With r²SCAN, we obtain for C1 Ge1 Hf6 Si2 Ta2 (space group C2, no. 5) a volumetric mass density of 12.77 g/cm^3, a mean nearest-neighbour distance of 2.624 Å, a lattice parameter a of 5.121 Å, a unit-cell parameter b of 9.022 Å, a lattice parameter c of 8.856 Å and a conventional unit cell angle β of 90.35 °.
With HSE, we obtain for ordered B<sub>2</sub>CSe<sub>0.5</sub>S<sub>0.5</sub> (space group I-4, no. 82) a volumetric mass density of 4.021 g/cm^3, a mean nearest-neighbour distance of 1.740 Å, a mean separation ⟨d⟩ between sulfur and its 4 closest neighbors of 1.986 Å and a mean separation ⟨d⟩ between selenium and its 4 closest neighbors of 2.039 Å.
With GGA-PBEsol, we obtain for Mn1 Ni3 Pd1 (space group C2, no. 5) a volumetric mass density of 9.479 g/cm^3, a mean nearest-neighbour distance of 2.459 Å and a mean separation ⟨d⟩ between manganese and its 12 closest neighbors of 2.590 Å.
Calculations on Al4 Co1 Cu6 Ni1 (space group C2/m, no. 12) with GGA-PBEsol yield a volumetric mass density of 6.770 g/cm^3, a mean nearest-neighbour distance of 2.533 Å, a lattice parameter a of 24.91 Å, a unit-cell parameter b of 2.640 Å, a lattice parameter c of 4.603 Å and a conventional unit cell angle β of 100.5 °.
With GGA-PBEsol, we obtain for Cr3Pd (space group Pm-3n) a volumetric mass density of 8.973 g/cm^3, a mean nearest-neighbour distance of 2.366 Å, a lattice parameter a of 4.597 Å and a mean separation ⟨d⟩ between chromium and its 14 closest neighbors of 2.671 Å.
With r²SCAN, we obtain for Y4Ni6TlInGe8 (space group I-42m) a volumetric mass density of 7.736 g/cm^3, a mean nearest-neighbour distance of 2.534 Å, a mean separation ⟨d⟩ between thallium and its 8 closest neighbors of 2.781 Å and a mean separation ⟨d⟩ between indium and its 8 closest neighbors of 2.761 Å.
With r²SCAN, we obtain for MnPd3Pt2 (space group C2) (remark: not the ground state) a volumetric mass density of 14.11 g/cm^3, a mean nearest-neighbour distance of 2.755 Å, a lattice parameter a of 4.775 Å, a unit-cell parameter b of 8.326 Å, a lattice parameter c of 4.794 Å and a conventional unit cell angle β of 109.3 °.
Calculations on Ag4 Au4 Sn1 (space group Imm2, no. 44) with r²SCAN yield a volumetric mass density of 13.69 g/cm^3, a mean nearest-neighbour distance of 2.898 Å, a lattice parameter a of 4.110 Å, a unit-cell parameter b of 8.847 Å, a lattice parameter c of 8.924 Å and a mean separation ⟨d⟩ between gold and its 12 closest neighbors of 2.940 Å.
Calculations on Bi3 In4 O8 Sb1 (space group R-3m, no. 166) with r²SCAN yield a volumetric mass density of 8.379 g/cm^3, a mean nearest-neighbour distance of 2.241 Å, a lattice parameter a of 6.676 Å, a lattice parameter c of 20.58 Å, a mean separation ⟨d⟩ between bismuth and its 2 closest neighbors of 2.370 Å and a mean separation ⟨d⟩ between antimony and its 2 closest neighbors of 2.308 Å.
Calculations on Cu1 Ir1 Rh1 Sc3 (space group C2/m, no. 12) with r²SCAN yield a volumetric mass density of 8.134 g/cm^3, a mean nearest-neighbour distance of 2.784 Å, a lattice parameter a of 9.190 Å, a unit-cell parameter b of 6.355 Å, a lattice parameter c of 7.275 Å and a conventional unit cell angle β of 108.4 °.
Calculations on HfTiIr2Ni4Ge4 (space group I4mm) with r²SCAN yield a volumetric mass density of 11.32 g/cm^3, a mean nearest-neighbour distance of 2.401 Å, a lattice parameter a of 5.186 Å, a lattice parameter c of 12.39 Å, a mean separation ⟨d⟩ between titanium and its 9 closest neighbors of 2.707 Å and a mean separation ⟨d⟩ between hafnium and its 9 closest neighbors of 2.756 Å.
With GGA-PBEsol, we obtain for Cd1 Mg2 O3 (space group Cmc2<sub>1</sub>, no. 36) a volumetric mass density of 4.446 g/cm^3, a mean nearest-neighbour distance of 2.008 Å, a lattice parameter a of 3.398 Å, a unit-cell parameter b of 18.18 Å, a lattice parameter c of 5.055 Å and a mean separation ⟨d⟩ between magnesium and its 4 closest neighbors of 1.984 Å.
Calculations on Cl6 Li2 Mn1 Pb1 (space group R-3, no. 148) with HSE yield a volumetric mass density of 3.326 g/cm^3, a mean nearest-neighbour distance of 2.523 Å, a lattice parameter a of 6.461 Å, a lattice parameter c of 20.25 Å and a mean separation ⟨d⟩ between lithium and its 6 closest neighbors of 2.600 Å.
Calculations on Fe1 Ni1 V1 Zn3 (space group I4/mmm, no. 139) with r²SCAN (remark: doubtful) yield a volumetric mass density of 7.839 g/cm^3, a mean nearest-neighbour distance of 2.559 Å, a lattice parameter a of 3.752 Å, a lattice parameter c of 21.76 Å, a mean separation ⟨d⟩ between nickel and its 12 closest neighbors of 2.585 Å and a mean separation ⟨d⟩ between iron and its 12 closest neighbors of 2.585 Å.
With r²SCAN, we obtain for O3 Sc1 Y1 (space group Pmn2<sub>1</sub>, no. 31) a volumetric mass density of 5.181 g/cm^3, a mean nearest-neighbour distance of 2.174 Å, a lattice parameter a of 3.163 Å, a unit-cell parameter b of 6.036 Å, a lattice parameter c of 12.21 Å and a mean separation ⟨d⟩ between scandium and its 7 closest neighbors of 2.232 Å. Experimentally, O3 Sc1 Y1 (perovskite, Pnma) has a density of 4.931 g/cm³ (from unit-cell volume).
With r²SCAN, we obtain for Al8 Au2 Pd1 Y4 Zn1 (space group Cm, no. 8) a volumetric mass density of 6.183 g/cm^3, a mean nearest-neighbour distance of 2.711 Å, a lattice parameter a of 8.768 Å, a unit-cell parameter b of 13.59 Å, a lattice parameter c of 5.580 Å and a conventional unit cell angle β of 113.2 °.
With GGA-PBEsol, we obtain for Cd2 Cu1 In1 S4 (space group Fmm2, no. 42) a volumetric mass density of 4.851 g/cm^3, a mean nearest-neighbour distance of 2.374 Å and a mean separation ⟨d⟩ between copper and its 4 closest neighbors of 2.292 Å.
Calculations on Al2 Au1 Ca2 Ge2 Pd1 (space group Pm, no. 6) with r²SCAN yield a volumetric mass density of 5.699 g/cm^3, a mean nearest-neighbour distance of 2.679 Å, a mean separation ⟨d⟩ between palladium and its 6 closest neighbors of 2.576 Å and a mean separation ⟨d⟩ between gold and its 6 closest neighbors of 2.671 Å.
With r2SCAN+D3(BJ), we obtain for ordered BaTe<sub>0.25</sub>Se<sub>0.75</sub>S (space group Cm, no. 8) a volumetric mass density of 4.632 g/cm^3, a mean nearest-neighbour distance of 2.621 Å, a lattice parameter a of 8.794 Å, a unit-cell parameter b of 8.752 Å, a lattice parameter c of 9.959 Å and a conventional unit cell angle β of 102.9 °.
With r²SCAN, we obtain for As4 Ca1 Ni1 Pd1 Sr1 (space group P1, no. 1) a volumetric mass density of 6.007 g/cm^3, a mean nearest-neighbour distance of 2.611 Å, a lattice parameter a of 6.294 Å, a unit-cell parameter b of 6.296 Å, a lattice parameter c of 8.555 Å and a mean separation ⟨d⟩ between strontium and its 15 closest neighbors of 3.340 Å.
Calculations on Cs10AgAuO4Te2 (space group I4/mmm) with r²SCAN yield a volumetric mass density of 4.576 g/cm^3, a mean nearest-neighbour distance of 2.776 Å, a lattice parameter a of 8.475 Å, a lattice parameter c of 19.73 Å, a mean separation ⟨d⟩ between silver and its 2 closest neighbors of 2.011 Å and a mean separation ⟨d⟩ between gold and its 2 closest neighbors of 2.012 Å.
With r²SCAN, we obtain for Co2 In2 La1 Y3 (space group Cm, no. 8) a volumetric mass density of 6.350 g/cm^3, a mean nearest-neighbour distance of 2.641 Å, a lattice parameter a of 14.97 Å, a unit-cell parameter b of 3.728 Å, a lattice parameter c of 7.062 Å and a conventional unit cell angle β of 92.36 °.
With HSE06+D3, we obtain for HfP2O6Cl2 (space group P-3m1) a volumetric mass density of 3.743 g/cm^3, a mean nearest-neighbour distance of 1.645 Å, a lattice parameter a of 5.460 Å, a lattice parameter c of 7.001 Å and a mean shortest distance from Cl to any other atom of 1.978 Å.
With GGA-PBEsol, we obtain for In1 Mn8 (space group I4/mmm, no. 139) a volumetric mass density of 8.946 g/cm^3, a mean nearest-neighbour distance of 2.314 Å, a lattice parameter a of 7.607 Å, a lattice parameter c of 3.556 Å and a mean separation ⟨d⟩ between manganese and its 12 closest neighbors of 2.517 Å.
With r²SCAN, we obtain for In3AlGa2Sb6 (space group P31m) a volumetric mass density of 5.353 g/cm^3, a mean nearest-neighbour distance of 2.710 Å, a lattice parameter a of 7.751 Å, a lattice parameter c of 7.401 Å, a mean separation ⟨d⟩ between gallium and its 4 closest neighbors of 2.701 Å and a mean separation ⟨d⟩ between aluminum and its 4 closest neighbors of 2.715 Å.
With rev-vdW-DF2, we obtain for MnNiSeS3 (space group Cm) a volumetric mass density of 4.742 g/cm^3, a mean nearest-neighbour distance of 2.301 Å, a lattice parameter a of 11.55 Å, a unit-cell parameter b of 3.379 Å, a lattice parameter c of 5.906 Å and a conventional unit cell angle β of 118.7 °.
Calculations on ordered Al<sub>0.5</sub>In<sub>0.25</sub>Ga<sub>0.25</sub>Te<sub>0.5</sub>Se<sub>0.5</sub> (space group Pm, no. 6) with HSE06+D3 yield a volumetric mass density of 4.619 g/cm^3, a mean nearest-neighbour distance of 2.555 Å, a lattice parameter a of 6.857 Å, a unit-cell parameter b of 3.963 Å, a lattice parameter c of 17.39 Å and a conventional unit cell angle β of 97.49 °.
Calculations on Ba2 Br3 I3 Pb1 (space group P-62m, no. 189) with GGA-PBEsol yield a volumetric mass density of 6.005 g/cm^3, a mean nearest-neighbour distance of 3.289 Å, a lattice parameter a of 8.477 Å, a lattice parameter c of 4.897 Å, a mean separation ⟨d⟩ between barium and its 9 closest neighbors of 3.459 Å and a mean separation ⟨d⟩ between lead and its 9 closest neighbors of 3.282 Å.
With r²SCAN, we obtain for Ag1 Cu1 H1 P1 S4 (space group P1, no. 1) a volumetric mass density of 3.749 g/cm^3, a mean nearest-neighbour distance of 1.952 Å, a lattice parameter a of 5.435 Å, a unit-cell parameter b of 5.538 Å, a lattice parameter c of 6.146 Å and a mean separation ⟨d⟩ between silver and its 4 closest neighbors of 2.571 Å.
With r²SCAN, we obtain for Ag5 Au1 Ca1 La2 (space group Amm2, no. 38) a volumetric mass density of 7.977 g/cm^3, a mean nearest-neighbour distance of 2.891 Å, a lattice parameter a of 3.732 Å, a unit-cell parameter b of 14.25 Å, a lattice parameter c of 8.254 Å and a mean separation ⟨d⟩ between silver and its 3 closest neighbors of 2.737 Å.
With GGA-PBEsol, we obtain for Mn1 Pb1 Sn1 (space group Ima2, no. 46) a volumetric mass density of 10.32 g/cm^3, a mean nearest-neighbour distance of 2.796 Å, a lattice parameter a of 5.457 Å, a unit-cell parameter b of 6.708 Å, a lattice parameter c of 6.696 Å and a mean separation ⟨d⟩ between tin and its 15 closest neighbors of 3.270 Å.
With r²SCAN, we obtain for Al4 C3 (space group C2/m, no. 12) a volumetric mass density of 2.988 g/cm^3, a mean nearest-neighbour distance of 1.961 Å and a mean separation ⟨d⟩ between aluminum and its 4 closest neighbors of 2.054 Å. In experiments on Al4 C3 (R-3m), the density is 2.99 g/cm³ (theoretical density).